First-principles data

Formula; Symmetry; System; Functional; Remark; Result
monoclinic HfTiSe3Te; Pm; nanosheet, 2 layers; r²SCAN+D3(BJ); -; DOS within ~0.2 eV of EF 0.204 states/eV per atom
cubic RhZnSn; F-43m; (110) surface, 10.7 Å film; OFR2; -; WF 4.4 eV
monoclinic HfSn2S4Se2; C2/m; -; optB86b-vdW; doubtful; orientationally averaged effective hole mass (harmonic average) 0.348 m_e
AuSb; Pnma; -; MS-PBEl; -; DOS within ~0.4 eV of EF 0.371 states/eV per atom